| Formula | Symmetry | Functional | Result |
|---|---|---|---|
| Zr4GeP2 | Cmcm | DFT-r2SCAN | resistivity–mean free path product along the worst axis 51.1 ×10⁻¹⁶ Ω m² |
| ScPt2 | I4_1/amd | DFT-r2SCAN | resistivity–mean free path product along the worst axis 38.1 ×10⁻¹⁶ Ω m² |
| Y5Ge3 | P6_3/mcm | DFT-r2SCAN | resistivity–mean free path product along the worst axis 53.1 ×10⁻¹⁶ Ω m² |
| La5Ni2Ge | I4/mcm | DFT-r2SCAN | resistivity–mean free path product along the worst axis 46.6 ×10⁻¹⁶ Ω m² |
| ZrTiMoRh | P4mm | DFT-r2SCAN | resistivity–mean free path product along the worst axis 13.4 ×10⁻¹⁶ Ω m² |
| V4CrGa4 | I4/mmm | DFT-r2SCAN | resistivity–mean free path product along the worst axis 33.7 ×10⁻¹⁶ Ω m² |
| Ca2Ir4AlSi3 | P-4m2 | DFT-r2SCAN | resistivity–mean free path product along the worst axis 27.7 ×10⁻¹⁶ Ω m² |
| VRuRh6 | P4/mmm | DFT-r2SCAN | resistivity–mean free path product along the worst axis 7.69 ×10⁻¹⁶ Ω m²; spin polarization of the current 16 % |